DFT results

Within HSE06, SrGe(BO3)2 in R-3 is found to have a calculated energy gap of 6.50 eV.